First-principles data

| Compound | Case | Functional | Remark | ¹¹⁵In quadrupolar coupling constant C_Q [MHz] | Quadrupolar asymmetry parameter η_Q |
|---|---|---|---|---|---|
| amorphous-phase InGaZnO4 | In atom (bonded to 6 O; 3.88 Å from the defect) at an O vacancy (charge +2; the missing O was bonded to 2 Ga and 1 Zn; nearest metals Zn at 1.9 Å, Ga at 2.1 Å, Ga at 2.7 Å, In at 3.6 Å and Ga at 3.8 Å) | DFT (r2SCAN) | such values missed their lab check, which had only other elements; a learned potential made the glass; includes a lasting rearrangement of the glass | 229 | 0.10 |